Q: What does GGA-PBE give for the (001) surface plane of ScRe (P4/nmm)?
A: The surface energy σ is 0.96 J m⁻².

Task: estimate the r²SCAN result for the (111) surface of Re3P7 (Im-3m).
Answer: surface energy σ 1.09 J m⁻²

Q: What does r²SCAN+rVV10 give for the (130) surface plane of C49 ZrSi2?
A: The surface energy σ is 1.78 J m⁻².

Task: estimate the r²SCAN result for the (0001) surface plane of ThAu2 (P6/mmm).
Answer: surface energy σ 1.19 J m⁻²

Task: estimate the r²SCAN+rVV10 result for the (10-13) surface plane of SrAuBi (P63mc).
Answer: surface energy σ 0.79 J m⁻²

Q: What does r²SCAN+rVV10 give for the (0001) surface plane of BaBe2O3 (R-3m)?
A: The surface energy σ is 0.21 J m⁻².

Task: estimate the r²SCAN result for the (001) surface plane of BaPtZn (P4/nmm).
Answer: surface energy σ 0.26 J m⁻²

Task: estimate the r²SCAN+rVV10 result for the (001) surface plane of Ba2YAgSi2 (P-4m2).
Answer: surface energy σ 0.41 J m⁻²

Q: What does r²SCAN+rVV10 give for the (110) surface plane of CaPb3 (Pm-3m)?
A: The surface energy σ is 0.69 J m⁻².

Q: What does r²SCAN+rVV10 give for the (110) surface plane of Rb2Zn3O4 (C2/c)?
A: The surface energy σ is 0.56 J m⁻².

Q: What does r²SCAN+rVV10 give for the (211) surface plane of LaPt (Pm-3m)?
A: The surface energy σ is 1.01 J m⁻².

Q: What does r²SCAN give for the (111) surface of B4AsP3 (P-43m) (remark: may be polar)?
A: The surface energy σ is 2.52 J m⁻².